First-principles data

RbLaF₄ (P4/mmm) by DFT-PBEsol => arithmetic mean of the Voigt and Reuss shear moduli 27.15 GPa, VRH-averaged elastic modulus E 70.27 GPa, elastic stiffness constant C11 118.7 GPa, elastic stiffness constant C12 40.23 GPa, elastic stiffness constant C13 30.52 GPa
CsMg2Hg2As3 (Pmmm) by PET-OMAD-S+D3(BJ) (machine-learned potential) => arithmetic mean of the Voigt and Reuss shear moduli 21.91 GPa, VRH-averaged elastic modulus E 54.96 GPa, VRH Poisson's ratio 0.254, isotropic aggregate VP 3.117 km s⁻¹, speed of sound (shear waves, polycrystal) 1.789 km s⁻¹, Debye temperature derived from elastic moduli 203.8 K
Pb₂Si (P3m1) by PET-MAD-S 1.6 (machine-learned potential) => arithmetic mean of the Voigt and Reuss shear moduli 15.51 GPa, VRH-averaged elastic modulus E 41.31 GPa, elastic stiffness constant C11 64.07 GPa, elastic stiffness constant C12 29.56 GPa, elastic stiffness constant C13 28.62 GPa, elastic stiffness constant C33 67.21 GPa
Ti2CSi (Pmc21) by PET-MAD-S 1.6 (machine-learned potential) => arithmetic mean of the Voigt and Reuss shear moduli 132.9 GPa, VRH-averaged elastic modulus E 325.9 GPa, VRH Poisson's ratio 0.226, isotropic aggregate VP 8.871 km s⁻¹, speed of sound (shear waves, polycrystal) 5.279 km s⁻¹, Debye temperature derived from elastic moduli 763.8 K
ZnHg3Se4 (Cm) by Stillinger-Weber (force field) => arithmetic mean of the Voigt and Reuss shear moduli 21.07 GPa, VRH-averaged elastic modulus E 56.12 GPa, highest Γ-point phonon frequency of the simulation cell 299.7 cm^-1, ΔE_mix vs. P63mc ZnSe and P63mc HgSe 12.55 meV/atom, VRH Poisson's ratio 0.332, isotropic aggregate VP 3.310 km s⁻¹
MgZnCd₂STe₃ (Pm) by PET-MAD-S 1.6+D3(BJ) (machine-learned potential) => arithmetic mean of the Voigt and Reuss shear moduli 16.28 GPa, VRH-averaged elastic modulus E 43.61 GPa, highest Γ-point phonon frequency of the simulation cell 322.2 cm^-1, ΔE_mix vs. Pm MgZn₃STe₃ and Pm MgCd₃STe₃ 3.079 meV/atom, VRH Poisson's ratio 0.339, isotropic aggregate VP 3.627 km s⁻¹
BGe2P (I-42d) by MACE-MPA-0 (machine-learned potential) => arithmetic mean of the Voigt and Reuss shear moduli 45.03 GPa, VRH-averaged elastic modulus E 119.4 GPa, elastic stiffness constant C11 158.2 GPa, elastic stiffness constant C12 94.64 GPa, elastic stiffness constant C13 92.66 GPa, elastic stiffness constant C33 154.0 GPa
TaNb₂Si₂ (P4/mbm) by PET-MAD-S 1.6 (machine-learned potential) => arithmetic mean of the Voigt and Reuss shear moduli 104.8 GPa, VRH-averaged elastic modulus E 261.6 GPa, elastic stiffness constant C11 330.9 GPa, elastic stiffness constant C12 112.8 GPa, elastic stiffness constant C13 96.48 GPa, elastic stiffness constant C33 287.7 GPa
Sr2AuP (R3m) by optB88-vdW => arithmetic mean of the Voigt and Reuss shear moduli 18.14 GPa, VRH-averaged elastic modulus E 47.07 GPa, elastic stiffness constant C11 61.94 GPa, elastic stiffness constant C12 30.19 GPa, elastic stiffness constant C13 25.53 GPa
LiZn₂AlS₄ (I-42m) by PET-MAD-S 1.6+D3(BJ) (machine-learned potential) => arithmetic mean of the Voigt and Reuss shear moduli 29.84 GPa, VRH-averaged elastic modulus E 77.36 GPa, elastic stiffness constant C11 87.58 GPa, elastic stiffness constant C12 48.60 GPa, elastic stiffness constant C13 52.62 GPa, elastic stiffness constant C33 86.29 GPa
SrCaLi₂P₂ (P-3m1) by PET-MAD-S 1.6 (machine-learned potential) => arithmetic mean of the Voigt and Reuss shear moduli 40.04 GPa, VRH-averaged elastic modulus E 93.98 GPa, elastic stiffness constant C11 114.1 GPa, elastic stiffness constant C12 21.39 GPa, elastic stiffness constant C13 24.85 GPa, elastic stiffness constant C33 70.69 GPa
Na₄GaI₅ (C2/m) by PET-MAD-S 1.6 (machine-learned potential) => arithmetic mean of the Voigt and Reuss shear moduli 9.67 GPa, VRH-averaged elastic modulus E 24.44 GPa, VRH Poisson's ratio 0.264, isotropic aggregate VP 2.770 km s⁻¹, speed of sound (shear waves, polycrystal) 1.568 km s⁻¹, Debye temperature derived from elastic moduli 160.8 K
CdPb₃SSeTe₂ (Cm) by PET-MAD-S 1.6 (machine-learned potential) => arithmetic mean of the Voigt and Reuss shear moduli 14.86 GPa, VRH-averaged elastic modulus E 38.15 GPa, VRH Poisson's ratio 0.284, isotropic aggregate VP 2.628 km s⁻¹, speed of sound (shear waves, polycrystal) 1.444 km s⁻¹, Debye temperature derived from elastic moduli 150.9 K
Al₄PAs₂Sb (I-42m) by GFN1-xTB (tight binding) => arithmetic mean of the Voigt and Reuss shear moduli 28.84 GPa, VRH-averaged elastic modulus E 76.10 GPa, elastic stiffness constant C11 94.33 GPa, elastic stiffness constant C12 57.66 GPa, elastic stiffness constant C13 58.77 GPa, elastic stiffness constant C33 93.25 GPa
BaCu₂GaS₄ (I-42m) by PET-OMAD-S (machine-learned potential) => arithmetic mean of the Voigt and Reuss shear moduli 24.25 GPa, VRH-averaged elastic modulus E 64.65 GPa, elastic stiffness constant C11 116.2 GPa, elastic stiffness constant C12 67.24 GPa, elastic stiffness constant C13 46.80 GPa, elastic stiffness constant C33 65.67 GPa
Ga3AlN3Sb (R3m) by PET-OMat-S (machine-learned potential) (remark: doubtful: the cell is unstable against strain in DFT) => arithmetic mean of the Voigt and Reuss shear moduli 34.20 GPa, VRH-averaged elastic modulus E 91.00 GPa, elastic stiffness constant C11 202.9 GPa, elastic stiffness constant C12 81.47 GPa, elastic stiffness constant C13 27.07 GPa, elastic stiffness constant C33 151.6 GPa
SrGdO₄ (Cm) by DFT-r2SCAN => arithmetic mean of the Voigt and Reuss shear moduli 22.22 GPa, VRH-averaged elastic modulus E 60.62 GPa, largest local magnetic moment (spin contribution) 6.877 μ_B, VRH Poisson's ratio 0.364, isotropic aggregate VP 4.323 km s⁻¹, speed of sound (shear waves, polycrystal) 2.000 km s⁻¹
NbIrAgAl (F-43m) by HISS => arithmetic mean of the Voigt and Reuss shear moduli 30.18 GPa, VRH-averaged elastic modulus E 86.47 GPa, elastic stiffness constant C11 222.5 GPa, elastic stiffness constant C12 209.9 GPa, elastic stiffness constant C44 73.28 GPa, VRH Poisson's ratio 0.433
LiMgInO₃ (Imm2) by DFT-PBEsol => arithmetic mean of the Voigt and Reuss shear moduli 82.52 GPa, VRH-averaged elastic modulus E 205.1 GPa, VRH Poisson's ratio 0.243, isotropic aggregate VP 6.797 km s⁻¹, speed of sound (shear waves, polycrystal) 3.961 km s⁻¹
NbVPt₈ (Cmmm) by PET-OMat-S (machine-learned potential) => arithmetic mean of the Voigt and Reuss shear moduli 77.48 GPa, VRH-averaged elastic modulus E 208.8 GPa, VRH Poisson's ratio 0.348, isotropic aggregate VP 4.270 km s⁻¹, speed of sound (shear waves, polycrystal) 2.063 km s⁻¹, Debye temperature derived from elastic moduli 276.6 K
Ta₂TiNb₃ (R-3m) by PET-OMat-S (machine-learned potential) => arithmetic mean of the Voigt and Reuss shear moduli 43.12 GPa, VRH-averaged elastic modulus E 119.1 GPa, elastic stiffness constant C11 242.9 GPa, elastic stiffness constant C12 156.8 GPa, elastic stiffness constant C13 116.1 GPa, elastic stiffness constant C33 245.9 GPa
Y₂ScAlO₆ (C2/m) by SevenNet-0 (machine-learned potential) => arithmetic mean of the Voigt and Reuss shear moduli 66.04 GPa, VRH-averaged elastic modulus E 175.0 GPa, highest Γ-point phonon frequency of the simulation cell 693.8 cm^-1, VRH Poisson's ratio 0.325, isotropic aggregate VP 7.174 km s⁻¹, speed of sound (shear waves, polycrystal) 3.655 km s⁻¹
Li₂AgSbS₄ (I-42m) by MACE-MPA-0 (machine-learned potential) => arithmetic mean of the Voigt and Reuss shear moduli 13.29 GPa, VRH-averaged elastic modulus E 35.02 GPa, elastic stiffness constant C11 44.50 GPa, elastic stiffness constant C12 30.23 GPa, elastic stiffness constant C13 26.67 GPa, elastic stiffness constant C33 36.25 GPa
MgHg₅S₂Te₄ (P3m1) by MACE-MPA-0 (machine-learned potential) => arithmetic mean of the Voigt and Reuss shear moduli 13.95 GPa, VRH-averaged elastic modulus E 37.13 GPa, elastic stiffness constant C11 60.73 GPa, elastic stiffness constant C12 28.98 GPa, elastic stiffness constant C13 21.09 GPa, elastic stiffness constant C33 66.25 GPa
CsRbI₂ (P4/mmm) by PET-MAD-S 1.6+D3(BJ) (machine-learned potential) => arithmetic mean of the Voigt and Reuss shear moduli 8.87 GPa, VRH-averaged elastic modulus E 21.87 GPa, elastic stiffness constant C11 29.33 GPa, elastic stiffness constant C12 5.35 GPa, elastic stiffness constant C13 5.95 GPa, elastic stiffness constant C33 30.03 GPa
MoGeSi (Cmmm) by PET-OMat-S (machine-learned potential) => arithmetic mean of the Voigt and Reuss shear moduli 141.3 GPa, VRH-averaged elastic modulus E 334.8 GPa, VRH Poisson's ratio 0.185, isotropic aggregate VP 6.963 km s⁻¹, speed of sound (shear waves, polycrystal) 4.329 km s⁻¹, Debye temperature derived from elastic moduli 583.4 K
Sr₂Ir₃Ge (R-3m) by SevenNet-l3i5 (machine-learned potential) => arithmetic mean of the Voigt and Reuss shear moduli 43.86 GPa, VRH-averaged elastic modulus E 117.1 GPa, elastic stiffness constant C11 187.2 GPa, elastic stiffness constant C12 94.04 GPa, elastic stiffness constant C13 78.54 GPa, elastic stiffness constant C33 188.1 GPa
La₂Pd₂Sn (Immm) by PET-OMat-S (machine-learned potential) => arithmetic mean of the Voigt and Reuss shear moduli 18.20 GPa, VRH-averaged elastic modulus E 50.30 GPa, VRH Poisson's ratio 0.382, isotropic aggregate VP 3.419 km s⁻¹, speed of sound (shear waves, polycrystal) 1.494 km s⁻¹, Debye temperature derived from elastic moduli 172.2 K
Hf₂ZrC₂ (R-3m) by PET-OMAD-S (machine-learned potential) => arithmetic mean of the Voigt and Reuss shear moduli 101.8 GPa, VRH-averaged elastic modulus E 251.7 GPa, elastic stiffness constant C11 328.3 GPa, elastic stiffness constant C12 80.97 GPa, elastic stiffness constant C13 74.84 GPa, elastic stiffness constant C33 316.3 GPa
Cs₅HF₄ (C2/m) by DFT-PBEsol => arithmetic mean of the Voigt and Reuss shear moduli 10.01 GPa, VRH-averaged elastic modulus E 25.96 GPa, VRH Poisson's ratio 0.297, isotropic aggregate VP 2.759 km s⁻¹, speed of sound (shear waves, polycrystal) 1.482 km s⁻¹, Debye temperature derived from elastic moduli 164.2 K
Pt₄GaSn (P4/mmm) by MACE-MPA-0 (machine-learned potential) => arithmetic mean of the Voigt and Reuss shear moduli 35.69 GPa, VRH-averaged elastic modulus E 99.19 GPa, elastic stiffness constant C11 187.3 GPa, elastic stiffness constant C12 165.7 GPa, elastic stiffness constant C13 121.0 GPa, elastic stiffness constant C33 174.3 GPa
HfZnNi (I4mm) by PET-OMat-S (machine-learned potential) => arithmetic mean of the Voigt and Reuss shear moduli 33.95 GPa, VRH-averaged elastic modulus E 93.61 GPa, elastic stiffness constant C11 144.3 GPa, elastic stiffness constant C12 114.0 GPa, elastic stiffness constant C13 121.6 GPa, elastic stiffness constant C33 161.6 GPa